Formula, Symmetry, Theory, N(E_F) [per eV per atom]
Ti6MnRh5, Cmmm, DFT-r2SCAN, 0.99